## a-SiO2 slab with 4.1 surface OH per nm², reaction O-[C3H9Si]* + Hf(MeCp)2Me2 → O-Hf(MeCp)2Me* + [C3H9Si]Me (Hf(MeCp)2Me2 = dimethylbis(methylcyclopentadienyl)hafnium) at a full inhibitor layer of (dimethylamino)trimethylsilane (bound by SiMe3(NMe2) + H* → SiC3H9* + C2H7N; 2.8 per nm²), surface cell area 1.45 nm²
r2SCAN+rVV10 results
remark: one patch of a glass that a learned potential made; the slab has a lower form
interatomic distance between the reacting silicon and carbon atoms at the transition state: 2.07 angstrom
interatomic distance between the reacting hafnium and oxygen atoms at the transition state: 3.22 angstrom
interatomic distance between the reacting silicon and oxygen atoms at the transition state: 2.03 angstrom
interatomic distance between the reacting hafnium and carbon atoms at the transition state: 2.53 angstrom